Simulation summary

Crystal; Case; Functional; Change in distance of the outermost H atoms from the slab midplane on relaxation [Å]
meyerhofferite (CaB₃O₃(OH)₅·H₂O); (001) facet, top layer H, then H and O₃H₂; r2SCAN+rVV10; 0.07